LDA predicts that wurtzite AlN with Zn on 16.7% of the cation sites and Ti on 16.7% of the cation sites ((0001) film at -1% biaxial strain, one quasi-random Al32Zn8Ti8N48 cell, single domain) (remark: the same calculation in r2SCAN+rVV10 missed its lab check) has a clamped-film piezoelectric coefficient d33,f along the film normal of 4.79 pm/V.
rev-vdW-DF2//r2SCAN+rVV10 predicts that HfCl4 adsorbed on a full inhibitor layer of (dimethylamino)trimethylsilane (bound by SiMe3(NMe2) + H* → SiC3H9* + C2H7N; 2.0 per nm²) on β-Si₃N₄(0001) slab carrying 6.0 OH and 6.0 NH surface groups per nm² (surface cell area 1.50 nm²) (remark: not checked against measurements; the slab has a lower form) has an adsorption energy for molecular (undissociated) adsorption, negative if favorable of -0.25 eV.
r²SCAN predicts that Ge on Si's site next to interstitial N in diamond cubic Si (Fd-3m) (charge 0, Cs symmetry, local vibrational mode: the 2nd highest of 3 found about its light atoms) (remark: further local modes may be missing) has a harmonic vibrational frequency of 778 cm-1, an ω_harm (64-site cell, 1 k-point) of 763 cm-1 and a ν̃_harm (¹⁴N → ¹⁵N at the defect's N) of 759 cm-1.
ωB97M-V//r2SCAN+rVV10 gives the reaction O-H* + Ru(chd)(CO)3 → O-Ru(CO)3(chd·H)* (Ru(chd)(CO)3 = tricarbonyl(1,3-cyclohexadiene)ruthenium) on a-Ta₂O₅ (4.7 OH/nm²) (surface cell area 1.27 nm²) (remark: not checked against measurements; one patch of a glass that a learned potential made; other bonds change too; the slab has a lower form) a reaction energy to the adsorbed products, relative to the separated reactants of -0.75 eV.
ωB97M-V//ωB97X-D3(BJ) predicts that IrH(CO)₃ → Ir(CO)₃ + H (gas phase) (remark: not checked against measurements) has a ΔE_diss(0 K) of 3.41 eV.
LAK on r2SCAN geometries gives a Zn atom (bonded to 4 O at 1.87 to 2.03 Å) in amorphous In-Zn-O with In:Zn = 1:3 (non-defective cell, melt-quench realization 3) (remark: such values missed their lab check; a learned potential made the glass; the sign means little, as η is near 1) a nuclear quadrupole coupling constant C_Q of ⁶⁷Zn of -25.3 MHz.
r²SCAN gives O diffusion along the fcc Rh Σ3[11̄0](112) STGB (remark: this method missed its lab check) an O interstitial migration barrier along [11̄0] of 0.57 eV and an O interstitial migration barrier along [111̄] of 1.52 eV.
r2SCAN+rVV10 predicts that the etch step (*Ge)2(*GeH)Si(OH) + H2O(g) + H2O(g) → (*Ge)(*GeH)Si(OH)2 + *GeH + H2O(g) (H2O breaking the Si-Ge back bond, with a second H2O as the proton's relay) on (100) surface of Si₀.₅Ge₀.₅ in the 2×1 reconstruction with one H at each end of every dimer (cleavage of the 2.39 Å bond of the Si initially coordinated by O at 1.66 Å and Ge at 2.39, 2.39 and 2.46 Å, cell area 1.22 nm²) (remark: one random arrangement of the alloy) has a difference in outward supercell dipole between the transition state and the starting surface (TS minus surface) of 0.24 e Å, a Hirshfeld charge at the saddle point on the Ge atom taking part in the reaction of -0.07 e, a Hirshfeld charge at the saddle point on the Si atom taking part in the reaction of 0.29 e and a dipole moment change Δμ_z per cell (z pointing out of the surface, after minus before the step, any volatile product removed) of -0.01 e Å.
HISS gives a Si vacancy near the interface of HfO2/SiO2 on Si0.75Ge0.25(001) strained to Si (7.3 Å into the Si0.75Ge0.25 from interface 1, the upper (001) face of Si0.75Ge0.25 against SiO2, at a site bonded to 2 Ge + 2 Si) (remark: one site in one model; a nearby site is lower; a lower state of another sort isn't counted; not converged with the cell's size; the same calculation in HSE06 missed its lab check) an effective correlation energy U_eff at charge state +1 of 0.34 eV and an effective correlation energy U_eff at charge state 0 of 0.63 eV.
RPBE on r2SCAN geometries gives Ru interstitial migration in Ti₂N (#136) (remark: not checked against measurements; a lower, disordered structure isn't counted) a diffusion barrier along [001] of 0.16 eV, a 3D migration barrier of 1.90 eV and a solution energy at the highest saddle point, relative to bulk Ru of 4.48 eV.
HSE gives interstitial B in alpha-quartz SiO2 (P3221) (charge +2, spin 1/2, about C1 symmetry, nucleus: Si with 4 O at 1.56 to 1.71 Å and 1 B at 2.33 Å, 2.33 Å from the atom with the most spin) (remark: this charge is never the stable one) an integrated spin magnetization in the atom's Voronoi volume of 0.004 electrons, a s-projected spin magnetization within the atom's PAW sphere of 0.001 electrons and a d-orbital spin population in the atom's PAW sphere of 0.001 electrons.
r2SCAN+rVV10 predicts that a free-standing (112) slab of tetragonal (P42/nmc) Hf₀.₅Zr₀.₅O₂ with 8 cation layers (Miller indices referred to a 3.6 × 3.6 × 5.2 Å cell, alternating Hf and Zr planes, 1 H₂O adsorbed per 37 Å² cell on each surface) (remark: not checked against measurements; it may have no barrier to the lower form; sensitive to the arrangement of H; only metastable) has an average bond length of 3-fold coordinated O at the surface with the lower vacuum level of 2.10 Å, a mean Bader charge on O atoms coordinated by 3 cations on the lower-vacuum-level face of -1.31 e, an average cation–OH bond length for OH coordinated to 1 cation on the lower-vacuum-level face of 1.95 Å and an average partial charge (Bader) on OH attached to 1 cation on the face where the vacuum level is lower of -0.63 e.